Calculated properties

At the HISS level, RhCoF6 (11-20) in R-3 (7.4 Å thick film) shows a computed bandgap energy of 2.8 eV.

According to r2SCAN meta-GGA, AlAg (001) in Fd-3m (10.0 Å thick film) has a computed bandgap energy of 0.0 eV.